First-principles data

According to DFT (PBEsol), the (101) surface of ZrTi4 (I4/m) (10.5 Å film) has a work function of 3.7 eV.

According to HSE06 hybrid DFT, a slab model of the (10-10) surface of CoPd (~9 Å thick ({211} of the parent cubic lattice)) has a density of states within about 0.2 eV of the Fermi level of 0.361 states/eV per atom, a spin polarisation near the Fermi level of -39.58 % and a largest spin moment on one atom of 2.277 μB.

According to WC, rubidium-site strontium (Sr_Rb) in Rb2NiCl5 (I4mm) (1 out of 8) has a net spin moment of the cell of 5 μB and a largest spin moment on one atom of 1.082 μB.

At the TM level, tellurium-site bromine (Br_Te) in Sr2OTe (Cmcm) (1 out of 8) (remark: doubtful) shows a net spin moment of the cell of 0.010 μB and a largest spin moment on one atom of 0.000 μB.

According to HSE06 hybrid DFT, sulfur-site bromine (Br_S) in PtPS (P2_13) (1 out of 16) has a density of states within about 0.4 eV of the Fermi level of 0.351 states/eV per atom.

At the DFT-LDA level, a sheet of MoReS3Se (P2/m) (4 layers) shows a density of states within about 0.2 eV of the Fermi level of 0.503 states/eV per atom.

At the HSE06 hybrid DFT level, the (100) surface plane of NbRuAu (Cmcm) (d_slab = 4.6 Å) shows a calculated band gap of 0.0 eV.

According to DFT (PBEsol), CoPdO3 (R-3) has a density of states within about 0.4 eV of the Fermi level of 0.655 states/eV per atom.

According to DFT (PBEsol), Ni substituting for Au (site 3 of 4) in Au9CuIn2 (P4/mmm) (1 in 18) has a substitution energy of 0.2 eV.

At the DFT (PBEsol) level, Magnéli phase Ti6O11 (P-1) shows a density of states within about 0.4 eV of the Fermi level of 0.520 states/eV per atom, a spin polarisation near the Fermi level of 14.51 % and a largest spin moment on one atom of 0.250 μB.

According to HSE06 hybrid DFT, Co8Sn (I4/mmm) has a calculated band gap of 0.0 eV.

At the HSE06 hybrid DFT level, ordered K2Na0.5Li0.5P (C2/m) (remark: doubtful: it includes the strain energy of another functional's geometry) shows an energy of mixing from K2NaP and K2LiP in the P63/mmc structure of 6.356 meV/atom.